Within LDA, a sheet of BN (P-6m2) (1 layer) is found to have a cleaving energy of 0.16 J m-2.

Within PBEsol, a (001)-oriented film of hafnium(IV) carbide (ca. 14 Å thick, outermost hafnium exchanged for zirconium) is found to have a calculated E_g of 0.00 eV.

Within MACE-MPA-0 (machine-learned potential), ordered Ta₁.₅Nb₀.₅O₅ (Pm) is found to have an atomic volume of 17.5 Å³/atom.

Within PBE+D3(BJ), a sheet of beta-InSe (P63/mmc) (2 layers) is found to have an electron effective mass m* of 0.16 m₀.

A neutral Sn vacancy (site 6 of 6) in Sn₆Ge₃Si₅ (P1) (calculated in a cell of 28 atoms) was studied in LDA, where its average DOS within approximately ±0.4 eV of the Fermi level equals 0.259 states/eV per atom.

Within r2SCAN, P replacing Si (site 7 of 10) in GeCSi₁₀ (P1) (sublattice concentration 1/30) is found to have a unit-cell parameter a of 3.768 Å, a b of 7.495 Å, a c lattice constant of 8.294 Å, an average bond length at the dopant site (4 nearest neighbors) of 2.363 Å and an atomic volume change ΔΩ/Ω_0 of -0.564 %.

the PbHgLa₂Si₂(010) surface (Imm2) (4.6 Å thick film) was studied in LDA (remark: doubtful: it includes the strain energy of another functional's geometry), where its specific surface energy equals 0.81 J m-2.

Within LDA, AgLi (P4/mmm) (remark: doubtful: the cell and its end members may not have kept one structure) is found to have a mixing energy relative to Li and Ag in the Fm-3m structure of -228.6 meV/atom.

Within WC, Cu₄NaS₃O (P3m1) (remark: doubtful: it includes the strain energy of another functional's geometry) is found to have a mixing energy relative to NaCu₄S₄ and NaCu₄O₄ in the P-3m1 structure of 36.86 meV/atom.

Within MACE-MPA-0+D3(BJ) (machine-learned potential), ScAl2InN4 (Pmmm) is found to have an atomic volume of 10.3 Å³/atom.

the AlGaInAs₃(10-10) surface (P6₃mc) (10.6 Å thick film) was studied in PBEsol, where its conduction band minimum below the vacuum level equals 4.09 eV.

Within HSE06@PBE, the GeSi₂(001) surface (C2/m) (film thickness: 10.1 Å, termination: H) is found to have a calculated E_g of 1.94 eV.

Within optB88-vdW, a 2D sheet of BiSbTe₃ (R-3m) (1-layer-thick film) is found to have a conduction band minimum below the vacuum level of 4.47 eV.

Within PBEsol, Zn₂BeTe₃ (Imm2) is found to have a mean high-frequency relative permittivity of 8.508 and an isotropically averaged refractive index n(λ → ∞) of 2.917.

the ZnHg₂SSe₂(010) surface (Cm) (6.3 Å thick film) was studied in PBEsol, where its E_vac − E_VBM equals 5.62 eV.

ordered Hf₀.₇₅Ti₀.₂₅C (Cmmm) was studied in PW91, where its average DOS within approximately ±0.4 eV of the Fermi level equals 0.157 states/eV per atom.

CaH₂GeO₄ (I-42d) was studied in LAK (remark: doubtful: it includes the strain energy of another functional's geometry), where its formation enthalpy equals -1.99 eV/atom.

Within PBEsol, As substituting for Sb in Au5Sb (R32) (1 in 4) (remark: doubtful) is found to have an energy of substitution of 0.38 eV.

Within PBEsol, NiRu (P4/mmm) is found to have an average DOS within approximately ±0.2 eV of the Fermi level of 1.366 states/eV per atom and a mean magnitude of the group velocity on the Fermi surface of 3.710 10⁵ m/s.

Within LDA, GaAl₃In₄S₃Se₅ (Pm) is found to have an electron effective mass m* of 0.43 m₀.

the wurtzite indium monoantimonide(10-10) surface (11.9 Å thick film) was studied in PBEsol, where its specific surface energy equals 0.37 J m-2.

the ordered W₀.₅Mo₀.₅Si₂(100) surface (Cmmm) (9.0 Å thick film) was studied in WC, where its calculated E_g equals 0.00 eV.

Within r2SCAN, Al (Fm-3m) is found to have an average DOS within approximately ±0.4 eV of the Fermi level of 0.364 states/eV per atom.

Within PW91, the NbTiGe₂(010) surface (Cmmm) (4.7 Å thick film) (remark: doubtful: it includes the strain energy of another functional's geometry) is found to have a specific surface energy of 0.87 J m-2.